Simulation summary

La4OZn2 [I4/mmm] | DFT-r2SCAN | formation enthalpy -1.04 eV/atom
La2O3 [P63mc] | r2SCAN+rVV10 | formation enthalpy -3.62 eV/atom [measured: La2O3 (A-type hexagonal, P-3m1): formation enthalpy -1790 kJ/mol (298 K)]
W2CoIn [I4/mmm] | DFT-r2SCAN | formation enthalpy 0.09 eV/atom
InSe2Y [R-3m] | HSE06+D3 | formation enthalpy -1.49 eV/atom
Al2CsGaSb2Se2 [I-4m2] | r2SCAN+rVV10 | formation enthalpy -0.71 eV/atom
Bi7Pd16Si [I4/mmm] | DFT-r2SCAN | formation enthalpy -0.25 eV/atom
K5LiIn2NHS5 [P-1] | r2SCAN+rVV10 | formation enthalpy -1.06 eV/atom
Cu(N2)(AsF6) [P21/c] | r2SCAN+rVV10 | formation enthalpy -1.69 eV/atom